1. HgBi2Po2Te2 (R-3m): optB88-vdW mass density 8.87 g/cm^3, DOS(E_F) 0.07 per eV per atom
2. BaMgGa (Pnma): r2SCAN ΔH_f -0.33 eV atom⁻¹